Computed values

We ran r2SCAN+rVV10 on YAlGeTe (No. 164) and found that its shear modulus G is 20 GPa and its elastic modulus (E) is 51 GPa.
When a (100) slab of Sc2TiAl6 (No. 141) is calculated with r²SCAN, the surface formation energy is 1.50 J/m².
When Ag8In8AsTe7S7I (No. 1) (treated as non-magnetic) is calculated with HSEsol, the density ρ is 5.67 g/cm^3.
We ran r2SCAN+rVV10 on a (0001) slab of Pb2Zr6N5 (No. 166) and found that its WF is 4.70 eV.
When Pr3ErO6 (No. 148) is calculated with r²SCAN (remark: 4f moments left out), the magnetization M is 0.00 Bohr magnetons per atom.
We ran r2SCAN+D4 on LaTa2W2O11Cl2 (No. 139) and found that its density ρ is 6.58 g/cm^3 and its DOS at EF is 0.266 per eV per atom.
We ran RPBE on a (110) slab of Dy2Ir3Ga9 (No. 63) and found that its E_ads of CO (RPBE) is -1.17 eV, its E_ads of COOH (RPBE) is -0.74 eV and its difference in adsorption energies ΔΔE_ads(CO − COOH) at the RPBE level is -0.43 eV.
We ran r²SCAN on Na2Ti4Nb4VN11 (No. 166) and found that its shear modulus G is 142 GPa and its elastic modulus (E) is 351 GPa.
When a (010) slab of LuTiO3 (No. 9) is calculated with r²SCAN (remark: on (010), N next to Ti, H to O and Ti), the activation barrier Ea for NH3(ads) dissociation calculated with the r2SCAN functional is 0.80 eV and the DFT-r2SCAN transition-state energy for bond cleavage in NH3 is -0.3 eV.
When La8Ga15SbO36 (No. 8) is calculated with r2SCANh, the magnetization M is 0.00 Bohr magnetons per atom.
We ran r²SCAN on Li10Mg9Ta4O24 (No. 1) and found that its magnetization M is 0.00 Bohr magnetons per atom.
When LiBaAlTe3 (No. 63) is calculated with r²SCAN, the density ρ is 4.81 g/cm^3, the E_compound − E_competing phases is 67 meV/atom and the cohesion energy is 3.55 eV atom⁻¹.
We ran r²SCAN on LaSc19Hf4N24 (No. 139) and found that its magnetization M is 0.00 Bohr magnetons per atom.
We ran r2SCAN+U on NiThO3 (No. 62) and found that its B0 is 178 GPa.
When a (101) slab of cadmium silicon diphosphide chalcopyrite is calculated with r2SCAN+rVV10 (remark: perhaps lowered by a distortion), the surface formation energy is 1.11 J/m².
We ran HSE06 on PmCd2F7 (No. 87) (remark: 4f levels left out) and found that its calculated Eg is 6.12 eV.
When Zn8(NH2)3(OH)2F11 (No. 1) is calculated with derived from HSE06, and from the study of self-trapping (r2SCAN, with the carrier's self-interaction removed), with any spin-orbit correction, the calculated separation of the self-trapped hole level from the CBM (any SOC correction included in the gap) is 2.57 eV.
We ran r2SCAN+rVV10 on WGa31Sn8Sb16Te8 (No. 8) (remark: the magnetic order is undecided) and found that its magnetization M is 0.05 Bohr magnetons per atom.
We ran HSE06 on PbCu2GeS4 (No. 152) and found that its calculated Eg is 2.15 eV. Measurements on PbCu2GeS4 (trigonal) find a band gap of 1.55 eV.
When KNb5O13 (No. 69) (treated as non-magnetic) is calculated with r²SCAN, the density ρ is 4.03 g/cm^3 and the cohesion energy is 6.49 eV atom⁻¹.
We ran DD-r2SCANH with spin-orbit coupling on Tl2CuTaTe4 (C2/c) and found that its calculated Eg is 1.32 eV.
When Ni3CuAl3Si (No. 146) is calculated with r²SCAN, the B0 is 170 GPa.
When InW3Re3S8 (No. 146) is calculated with HSE06, the calculated Eg is 1.56 eV.
When Cs2AgI3 (No. 62) (against: Si) is calculated with G₀W₀@r2SCAN, the quasi-particle gap from single-shot GW is 4.71 eV.
We ran the study of adsorption in HSE06 (starting from r2SCAN+rVV10's structures) on the (001) surface of HfSe3 (P21/m) and found that its CO adsorption energy (HSE06) is 0.01 eV.
We ran r²SCAN on BaSr3Mn2Ti2O12 (No. 47) and found that its formation enthalpy is -3.01 eV atom⁻¹.
We ran r2SCAN+rVV10 on Li2H3IO6 (No. 173) and found that its magnetization M is 0.00 Bohr magnetons per atom.
We ran r2SCAN+rVV10 on InRh3Te2S3 (No. 19) and found that its formation enthalpy is -0.55 eV atom⁻¹.
We ran the study of doping limits (r2SCAN, against HSE06's band edges) on Be2GeSiP4 (No. 82) and found that its CBM energy minus n-type Fermi-level pinning energy is -0.36 eV, its p-type pinning energy relative to the VBM is -0.08 eV and its lower of the n-type and p-type doping limits is -0.36 eV.
We ran r²SCAN on Ga3AlN4 (Cm) and found that its density ρ is 5.43 g/cm^3, its E_compound − E_competing phases is 5 meV/atom and its cohesion energy is 4.78 eV atom⁻¹.
When HfNi3 (No. 194) is calculated with r²SCAN, the mean E_vac for a set of vacancies is 2.04 eV.
We ran HSE06 on SrSnSiO5 (No. 15) and found that its electronic dielectric constant is 3.11, its lowest optical phonon frequency at Γ is 53 cm^-1 and its highest optical phonon frequency for q → 0 including the nonanalytic term is 990 cm^-1.